First-principles data

Formula, Symmetry, Functional, Hill shear modulus [GPa], Young's modulus (Voigt–Reuss–Hill average) [GPa]
HfTiSiGe, Pm, MACE-MPA-0 (machine-learned potential), 83.13, 207.6